First-principles data

When RbSc2SnO2 (P-3m1) is calculated with r2SCAN meta-GGA, the bulk modulus is 88 GPa.

We ran r2SCAN meta-GGA on Ti4Ge3Sb5 (P-42m) and found that its shear modulus is 77 GPa and its Young's modulus is 184 GPa.

We ran r2SCAN+rVV10 on intermetallic KPt<sub>3</sub>In<sub>5</sub>Ga (Pmmn) and found that its formation energy is -0.48 eV per atom.

We ran r2SCAN meta-GGA on calcium iridium oxide (CaIrO<sub>4</sub>) (P2<sub>1</sub>) and found that its formation energy is -1.59 eV per atom.

We ran r2SCAN+rVV10 on a (100)-oriented surface of InTlTeO<sub>6</sub> (Cmmm) and found that its work function is 7.58 eV.

We ran r2SCAN meta-GGA on interstitial H in GaAl2P3 (Cmc21) and found that its volume that one added H atom takes up is 10.1 Å³ and its change of the cell's net moment with one H atom added is 0.00 μB.

When rubidium hafnium tungsten nitride (RbHf<sub>2</sub>W<sub>3</sub>N<sub>6</sub>) (P-6m2) is calculated with r2SCAN meta-GGA, the shear modulus is 109 GPa and the Young's modulus is 285 GPa.

When scandium thorium nitride (ScThN<sub>2</sub>) (R-3m) is calculated with r2SCAN meta-GGA, the density is 8.80 g/cm³, the cohesive energy is 6.68 eV/atom and the states at Fermi level is 0.272 per eV per atom.